DFT results

1. monoclinic As2Se3, C_As, on the 4e site with 3 Se neighbours at a mean 2.42 Å: HSE06 minimum C–Se interatomic distance in charge state +1 1.84 Å, distance of the C atom from the lattice site, charge +1 0.93 Å, minimum C–Se interatomic distance in charge state 0 1.87 Å, distance of the C atom from the lattice site, charge 0 0.99 Å, minimum C–Se interatomic distance in charge state -1 1.82 Å, distance of the C atom from the lattice site, charge -1 1.07 Å